First-principles data

Task: estimate the r²SCAN result for hexagonal Ca₃NiIn₃Sn₂ (space group P6̄2m).
Answer: states at the Fermi level 0.27 per eV per atom

Task: estimate the r²SCAN result for tetragonal Sr₃Sn₄Bi (space group I4/mcm).
Answer: absorption of a small sphere in water (400 to 700 nm) 16 μm²/μm³ and absorption of a small sphere in water (700 to 1350 nm) 4.2 μm²/μm³

Task: estimate the r²SCAN+rVV10 result for Cs2MgCl4 (space group Pnma).
Answer: elastic constant (C11) 33.3 GPa, elastic constant (C12) 10.3 GPa, elastic constant (C13) 10.0 GPa, elastic constant (C22) 27.0 GPa, elastic constant (C23) 7.5 GPa and elastic constant (C33) 20.9 GPa

Task: estimate the r²SCAN + SOC result for Cs2HgBr2F2 (space group I4/mmm).
Answer: valence spin splitting 0.00 meV, valence spin splitting coefficient α 0.00 eV Å, conduction spin splitting 0.00 meV and conduction spin splitting coefficient α 0.00 eV Å

Q: What does r²SCAN+U shifted to the HSE06 gap give for MgCoSi2O6 (space group Pbca)?
A: The refractive index at 589 nm (along a) is 1.71, the refractive index at 589 nm (along b) is 1.71 and the refractive index at 589 nm (along c) is 1.70.

Q: What does r²SCAN give for orthorhombic Y₃CuAu₂Cd₂In (space group Amm2)?
A: The volume is 21.9 Å³/atom.

Task: estimate the r²SCAN result for orthorhombic Pt₂VGe (space group Pmma).
Answer: sizes of spin moments (with spin-orbit coupling, V) 1.42 μB

Q: What does r²SCAN give for tetragonal cerium disilicide (space group I4₁/amd)?
A: The absorption of a small sphere in water (400 to 700 nm) is 15 μm²/μm³ and the absorption of a small sphere in water (700 to 1350 nm) is 5.5 μm²/μm³.

Task: estimate the r²SCAN result for K2Cu3ZnF12 (space group R-3m).
Answer: nearest neighbours (Cu–F) 1.88 Å, nearest neighbours (Zn–F) 2.01 Å and nearest neighbours (K–F) 2.90 Å

Task: estimate the HSE06 result for KCuFeS2 (space group I-4m2).
Answer: theoretical least direct gap 2.74 eV

Task: estimate the r²SCAN+rVV10 result for Pb4GeTe5 (space group I4).
Answer: electron mass (in the ab plane) 0.23 m_e and electron mass (along c) 0.39 m_e

Q: What does r²SCAN give for hexagonal ZnIn (space group P6₃/mmc)?
A: The elastic constant (C11) is 73.0 GPa, the elastic constant (C12) is 55.9 GPa, the elastic constant (C13) is 30.7 GPa, the elastic constant (C33) is 118 GPa and the elastic constant (C44) is 33.6 GPa.

Task: estimate the r²SCAN result for ZrPt6Cd (space group P4/mmm).
Answer: unscreened plasma energy of free electrons 4.56 eV, least unscreened plasma energy over polarisations 4.14 eV, lowest plasmon 23.07 eV, sunlight absorbed by an opaque piece 39 %, daylight through a 10 nm film 11 % and width of hyperbolic range 0.00 eV

Q: What does r²SCAN give for rhombohedral RbRu₂O₈ (space group R3̄m)?
A: The magnetisation is 0.061 T and the spin polarisation at Fermi level is 100 %.

Task: estimate the r²SCAN result for rhombohedral Ca₄MgNb₃N₈ (space group R3̄m).
Answer: interband ε2 (3 eV) 8.9 and interband ε2 (5 eV) 4.2

Task: estimate the r²SCAN result for NbPt6Ag (space group P4/mmm).
Answer: plasma frequency 4.52 eV, rms Fermi velocity 3.97 ×10⁵ m/s, resistivity times mean free path 10.7 ×10⁻¹⁶ Ω m², lowest plasma frequency 3.79 eV, highest plasma frequency 4.84 eV and resistivity times mean free path along best axis 9.74 ×10⁻¹⁶ Ω m²

Q: What does r²SCAN give for tetragonal Ca₂PtGe₂ (space group P4/mbm)?
A: The reflectance (450 nm) is 44 %, the reflectance (550 nm) is 43 %, the reflectance (633 nm) is 41 % and the reflectance (650 nm) is 42 %.

Q: What does r²SCAN shifted to the HSE06 gap give for rhombohedral SrIn₂As₂O₇ (space group R32)?
A: The refractive index at long wavelengths is 1.76, the electronic permittivity is 3.11, the refractive index at 589 nm is 1.80, the birefringence at long wavelengths is 0.067, the birefringence at 589 nm is 0.076 and the Abbe number is 26.

Q: What does r²SCAN+U give for monoclinic Ba₂CmWO₆ (space group C2/m)?
A: The largest spin moment within a sphere is 6.30 μB.

Q: What does r²SCAN give for Zr4NiPt (space group I422)?
A: The colour CIELAB (L*) is 82, the colour CIELAB (a*) is 0.00, the colour CIELAB (b*) is 4 and the colour CIELAB (C*) is 4.

Task: estimate the r²SCAN result for orthorhombic Na₇H₅O (space group Cmcm).
Answer: distance to the next valence band 0.00 eV

Task: estimate the r²SCAN result for monoclinic LaCuO₃ (space group P2₁/c).
Answer: distance to the next valence band 0.00 eV

Q: What does r²SCAN give for Chevrel-phase YbMo₆S₈?
A: The colour CIELAB (L*) is 73, the colour CIELAB (a*) is -3, the colour CIELAB (b*) is 7 and the colour CIELAB (C*) is 7.

Q: What does r²SCAN+rVV10 give for CsDyCdTe3 (space group Cmcm) (remark: 4f levels left out)?
A: The theoretical band gap is 1.82 eV.

Q: What does r²SCAN+rVV10 give for C7H8N2O3S (space group P-1)?
A: The electrons per atom (filled shells, N 2p) is 3.9, the band centre from the valence band top (filled shells, N 2p) is -4.83 eV, the electrons per atom (filled shells, S 3p) is 3.8 and the band centre from the valence band top (filled shells, S 3p) is -3.11 eV.

Task: estimate the r²SCAN shifted to the HSE06 gap result for orthorhombic Na₁₅SnGe₈P (space group Cmcm).
Answer: refractive index at 589 nm (along a) 3.34, refractive index at 589 nm (along b) 4.04 and refractive index at 589 nm (along c) 4.10

Task: estimate the r²SCAN+rVV10 shifted to the HSE06 gap result for Tb7MnI12 (space group R-3) (remark: 4f levels left out).
Answer: theoretical onset above band gap 0.08 eV, onset of direct absorption at 10 per μm 1.17 eV, direct absorption at 589 nm 7.7 per μm and efficiency of an ideal solar cell 0.5 μm thick by direct absorption 21.9 %

Q: What does r²SCAN+U give for Na4Sc3VO8 (space group R-3m)?
A: The nearest neighbours (V–O) is 2.08 Å, the nearest neighbours (Sc–O) is 2.11 Å and the nearest neighbours (Na–O) is 2.39 Å.

Q: What does r²SCAN give for rhombohedral Nb₃Fe₈Cu (space group R3m)?
A: The states at the Fermi level is 0.79 per eV per atom.

Task: estimate the r²SCAN result for orthorhombic ScHf₃ (space group Pmm2).
Answer: states at the Fermi level per eV per atom of its element (Sc 3d) 0.45 and states at the Fermi level per eV per atom of its element (Hf 5d) 0.61

Q: What does r²SCAN give for rhombohedral Sc₂ZrRh₄Zn (space group R3̄m)?
A: The interband ε2 (3 eV) is 13 and the interband ε2 (5 eV) is 14.

Task: estimate the r²SCAN result for Na4SnGe2S6 (space group C2).
Answer: distance to the next valence band 0.68 eV